Computed values

## (101) surface of α-cristobalite SiO2 at a coverage of 4.9 OCH3 nm⁻², Mo(CO)6 adsorbed, 1.63 nm² surface unit cell
r²SCAN+rVV10 results
remark: a lower, reacted state exists
change in the cell's dipole moment on adsorption (positive if its positive end points outward): -0.28 e Å
zero-point correction to the adsorption energy: 0.02 eV
harmonic entropy of adsorption (250 °C, 1 bar): -173 J/(mol K)

## amorphous HfO2 with 6.7 F per nm², tetrakis(dimethylamido)hafnium adsorbed, 1.19 nm² cell
r²SCAN+rVV10 results
remark: one patch of a glass that a learned potential made; the slab has a lower form
change in the cell's dipole moment on adsorption (positive if its positive end points outward): 0.87 e Å
zero-point correction to the adsorption energy: 0.19 eV
harmonic entropy of adsorption (250 °C, 1 bar): -293 J/(mol K)